First-principles data

Within r2SCAN+rVV10, SrNi4Bi12 (Im-3) is found to have a wavelength (dip in reflectance) of 500 nm and a reflectance (dip in reflectance) of 59 %. Within r²SCAN, Mg3Ni2Al (Fd-3m) is found to have a wavelength (dip in reflectance) of 430 nm and a reflectance (dip in reflectance) of 56 %. Within r²SCAN, ScCuAuZn (F-43m) is found to have a wavelength (dip in reflectance) of 410 nm and a reflectance (dip in reflectance) of 32 %. Ba3SrMg8 (R3m) was studied in r²SCAN, where its wavelength (dip in reflectance) equals 480 nm and its reflectance (dip in reflectance) equals 48 %. Within r²SCAN, LaMg4In2 (P42/mnm) is found to have a wavelength (dip in reflectance) of 400 nm and a reflectance (dip in reflectance) of 57 %. ordered MnFeCoGa0.5Al0.5 (P-4m2) was studied in r²SCAN, where its wavelength (dip in reflectance) equals 440 nm and its reflectance (dip in reflectance) equals 39 %. Within r²SCAN, Al6AuPdBa2 (R-3m) is found to have a wavelength (dip in reflectance) of 480 nm and a reflectance (dip in reflectance) of 53 %. InPt4PdGe (P4/mmm) was studied in r²SCAN, where its wavelength (dip in reflectance) equals 560 nm and its reflectance (dip in reflectance) equals 58 %.